Q: What does DFT-LDA give for the (100) RbMgAgTe$_{2}$ surface (I-4m2) (film 13.4 angstroms in thickness)?
A: The EA is 3.27 eV.

Task: estimate the HSE result for the (110) Ba$_{2}$Zr$_{3}$O$_{8}$ surface (C2/m) (film 11.5 angstroms in thickness).
Answer: EA 1.01 eV

Task: estimate the GGA-PBEsol result for the (11-20) surface of HgGaSbTe (R3m) (6.6 Å film).
Answer: EA 4.57 eV

Q: What does HISS give for the (001) In$_{2}$GaAlSe$_{6}$ surface (C2/c) (film 7.9 angstroms in thickness)?
A: The EA is 4.06 eV.

Q: What does HSE give for a neutral missing Cl atom in a sheet of AlOCl (24-atom simulation cell) (remark: doubtful)?
A: The EA is 4.12 eV.

Task: estimate the GGA-PBEsol result for a neutral missing O atom (site 5 of 6) in a sheet of HBiSe$_{2}$O$_{6}$ (30-atom simulation cell) (remark: doubtful).
Answer: EA 2.93 eV

Q: What does revTPSS give for the (10-10) K$_{2}$HfH$_{6}$ surface (P-62m) (film 21.7 angstroms in thickness)?
A: The EA is 0.59 eV.

Task: estimate the r²SCAN result for the (110) Cs$_{2}$In$_{2}$As$_{2}$O surface (C2/m) (film 12.1 angstroms in thickness).
Answer: EA 2.17 eV